Calculated properties

Q: What does DD-PBE0 on HSE06 geometries give for a pair made of P replacing N and Mn replacing Ga in wurtzite GaN (charge 0, spin 2, about C3v symmetry, nucleus: Ga with 4 N at 1.94 to 2.01 Å, 4.65 Å from the atom with the most spin)?
A: The e²qQ/h for ⁶⁹Ga is 12.3 MHz and the N↑ − N↓ in the atom's Voronoi cell is 0.001 electrons.